crystal, symmetry, method, result
CoIn6Sn2, P-62m, r²SCAN, formation energy 0.07 eV/atom
alpha-P4S4, C2/c, r2SCAN+rVV10, elastic constant (C44) 13.8 GPa; elastic constant (C55) 11.4 GPa; elastic constant (C66) 7.6 GPa; elastic constant (C15) 2.0 GPa; elastic constant (C25) -2.2 GPa; elastic constant (C35) -2.4 GPa
RbBeP, Pnma, r2SCAN+rVV10, distance to the next valence band 0.00 eV
CaAu4InGa2, R-3m, r²SCAN, mean Bader charge (Ca) 1.47 e; mean Bader charge (Au) -0.83 e; mean Bader charge (In) 0.75 e; mean Bader charge (Ga) 0.55 e
KAs, P212121, r2SCAN+rVV10, gap slope with pressure 57.1 meV/GPa; calculated gap slope with log volume -1.14 eV; calculated least direct gap slope with log volume -1.14 eV; hydrostatic bulk modulus 20.0 GPa
VW2Mo3, Cmmm, r²SCAN, plasma frequency 6.89 eV; rms Fermi velocity 7.92 ×10⁵ m/s; resistivity times mean free path 8.78 ×10⁻¹⁶ Ω m²; lowest plasma frequency 6.74 eV; highest plasma frequency 7.17 eV; resistivity times mean free path along best axis 8.36 ×10⁻¹⁶ Ω m²
HfFeCo2B, P4/mmm, r²SCAN, reflectance (450 nm) 53 %; reflectance (550 nm) 51 %; reflectance (633 nm) 49 %; reflectance (650 nm) 50 %
Ag5F, Cmmm, r²SCAN, mean interband ε2 from 800 to 2500 nm 14
RhZn2, Pnma, r²SCAN, nearest neighbours (Rh–Zn) 2.57 Å
Rh5Ge7, I4mm, r²SCAN, volume 16.2 Å³/atom
Na2Li3CoO4, Pnnm, r2SCAN+U, formation energy -1.75 eV/atom
Rb2SnTe3, P-1, r2SCAN+rVV10 shifted to the HSE06 gap, refractive index at long wavelengths 2.37; electronic permittivity 5.63; refractive index at 589 nm 3.15; birefringence at long wavelengths 0.159; birefringence at 589 nm 0.922; onset of direct absorption at 1 per μm 2.06 eV
TiNiRuRh, Pmmm, r²SCAN, states at the Fermi level 0.89 per eV per atom
Ta2NbRh, P4_2/mmc, r²SCAN, reflectance (450 nm) 67 %; reflectance (550 nm) 65 %; reflectance (633 nm) 65 %; reflectance (650 nm) 65 %
Ir3Sn7, Im-3m, r²SCAN, states at the Fermi level per eV per atom of its element (Ir 5d) 0.057; states at the Fermi level per eV per atom of its element (Sn 5s) 0.018; states at the Fermi level per eV per atom of its element (Sn 5p) 0.077
Y3Au2Al7, Cmmm, r²SCAN, interband ε2 (3 eV) 14; interband ε2 (5 eV) 8.4